First-principles data

wurtzite AlN with Sc on 33.3% of the cation sites ((0001) film at 0% biaxial strain, one quasi-random Al32Sc16N48 cell, single domain) was studied in r²SCAN (remark: not checked against measurements), where its d33,f (clamped film, out-of-plane) equals 11.35 pm/V.
B on Si's site next to a vacancy of Si in diamond cubic Si [Fd-3m] (charge -1, spin 1, about C3v symmetry, nucleus: Si with 4 Si at 2.36 to 2.37 Å, 3.97 Å from the atom with the most spin, mean of 3 alike) was studied in HSE06 (remark: the isotropic part lacks core polarization), where its ²⁹Si principal hyperfine coupling constant (smallest in magnitude) equals -8.86 MHz, its ²⁹Si hyperfine parameter A_2 (principal values ordered by magnitude) equals -9.15 MHz and its ²⁹Si HF tensor principal value A_ii (largest in magnitude) equals -13.9 MHz.
gaseous AlH3(OMe2) (name: (dimethyl ether)trihydridoaluminium) was studied in CCSD(T)//ωB97X-D3(BJ) (remark: not checked against measurements), where its VIE equals 10.03 eV and its first adiabatic ionization energy equals 8.76 eV.
The reaction O-H* + MoCl5 → O-MoCl4* + HCl at a full inhibitor layer of butylphosphonic acid (bound by BuPO3H2 + OH* → PC4H10O3* + H2O; 5.4 per nm²), less one molecule per cell, on a-Al2O3 with a surface OH coverage of 7.2 per nm² (1.11 nm² periodic slab, gas held at 10 Pa) was studied in transition-state theory on r2SCAN+rVV10 (remark: not checked against measurements; from a constrained structure, not a true saddle; one patch of a glass that a learned potential made; the reference layer relaxed to a lower form; the slab has a lower form; the true top may be higher; with estimated vibrations), where its log10(net TOF / s⁻¹) at 250 °C, without competing reactions equals -14.5, its log10(net TOF / s⁻¹) at 400 °C, without competing reactions equals -11.8 and its log10(net TOF / s⁻¹) at 550 °C, without competing reactions equals -10.1.
Within r2SCAN+rVV10, the reaction Hf-O + NH3 → Hf-NH2 + H-O of one molecule with one Hf-O bond in amorphous HfO2 (at one 3.55 Å bond picked for a low transition state, with the attacked Hf bonded to 6 O, and the leaving O to 3 Hf at angles of 85°, 95° and 126° to the bond, in the product) (remark: a learned potential made the glass; other bonds change too; the attacked bond doesn't fully break) is found to have a Hf(attacked)–O(leaving) distance of 3.38 angstrom, an internuclear distance r between the attacked hafnium and the nitrogen of the attacking molecule of 2.26 angstrom, a N(molecule)–H(transferred) distance of 1.90 angstrom and a leaving O–transferred H separation of 0.99 angstrom.
a silver film strained to the in-plane lattice constant of bare, tantalum-terminated θ-TaN(0001) (1 ML coverage) was studied in r2SCAN+rVV10 (remark: the slab's magnetism may be an artefact), where its workfunction equals 4.52 eV, its closest film–substrate contact to Ta, first film layer equals 2.90 angstrom, its net Bader charge per atom of the first layer equals -0.29 e, its magnitude of the Hirshfeld spin population N↑ − N↓ per atom in the top layer equals 0.10 Bohr magnetons and its top-layer ε_d relative to E_F equals -4.60 eV.
a single Si atom on freestanding graphene with one C monovacancy was studied in HSE06-D3(BJ) on r2SCAN+rVV10 geometries (remark: barely checked against measurements), where its E_ads at the preferred site (vs. isolated atom, > 0 if bound) equals 8.96 eV.
Within r2SCAN+rVV10, adsorbed H atom on the bare (100) surface of TiN (areal density of adsorbates: 0.86 nm⁻²) (remark: this method missed its lab check) is found to have an adsorbate binding energy E_b (more negative = stronger binding) of -2.25 eV and an E_ads (vs. ½ H2) of 0.08 eV.